Calculated properties

Q: What does EAM (force field) give for CoCu$_5$Ni$_2$ [I4/mmm, No. 139]?
A: The single-crystal elastic constant C44 is 96.91 GPa, the Hill-averaged Poisson ratio is 0.284, the longitudinal sound velocity v$_l$ (polycrystalline) is 4.924 km/s, the S-wave velocity of the polycrystalline material is 2.705 km/s and the Θ$_D$ (elastic) is 397.9 K.

Task: estimate the PET-OMat-S (machine-learned potential) result for Ba$_2$In$_7$Sn [P$\bar{4}$m2, No. 115].
Answer: single-crystal elastic constant C44 6.63 GPa, Hill-averaged Poisson ratio 0.403, longitudinal sound velocity v$_l$ (polycrystalline) 2.627 km/s, S-wave velocity of the polycrystalline material 1.060 km/s and Θ$_D$ (elastic) 113.0 K

Q: What does SevenNet-l3i5 (machine-learned potential) give for Ba$_2$S$_4$Sc [I4/mmm, No. 139]?
A: The single-crystal elastic constant C44 is 10.53 GPa, the Hill-averaged Poisson ratio is 0.338, the longitudinal sound velocity v$_l$ (polycrystalline) is 4.352 km/s, the S-wave velocity of the polycrystalline material is 2.151 km/s and the Θ$_D$ (elastic) is 236.7 K.

Task: estimate the DFT (PBEsol) result for CdSeTe$_2$Zn$_2$ [P3m1, No. 156].
Answer: single-crystal elastic constant C44 17.67 GPa, Hill-averaged Poisson ratio 0.322, longitudinal sound velocity v$_l$ (polycrystalline) 3.653 km/s, S-wave velocity of the polycrystalline material 1.873 km/s and Θ$_D$ (elastic) 205.6 K

Task: estimate the MACE-MPA-0+D3(BJ) (machine-learned potential) result for C$_2$InKO$_6$ [R$\bar{3}$, No. 148].
Answer: single-crystal elastic constant C44 19.41 GPa, Hill-averaged Poisson ratio 0.306, longitudinal sound velocity v$_l$ (polycrystalline) 5.069 km/s, S-wave velocity of the polycrystalline material 2.679 km/s and Θ$_D$ (elastic) 374.0 K

Task: estimate the PET-OMat-S (machine-learned potential) result for As$_2$Ga$_3$P [I$\bar{4}$m2, No. 119] (fixed In$_3$PAs$_2$ cell).
Answer: single-crystal elastic constant C44 31.15 GPa, Hill-averaged Poisson ratio -0.031, longitudinal sound velocity v$_l$ (polycrystalline) 3.834 km/s, S-wave velocity of the polycrystalline material 2.752 km/s and Θ$_D$ (elastic) 290.0 K

Task: estimate the DFT (PBEsol) result for GaMgNi$_2$ [Fm$\bar{3}$m, No. 225].
Answer: single-crystal elastic constant C44 94.66 GPa and Hill-averaged Poisson ratio 0.357

Q: What does PET-OMat-S (machine-learned potential) give for CoNiSi$_2$Ta$_2$ [R$\bar{3}$m, No. 166]?
A: The single-crystal elastic constant C44 is 75.03 GPa, the Hill-averaged Poisson ratio is 0.331, the longitudinal sound velocity v$_l$ (polycrystalline) is 5.092 km/s, the S-wave velocity of the polycrystalline material is 2.561 km/s and the Θ$_D$ (elastic) is 343.6 K.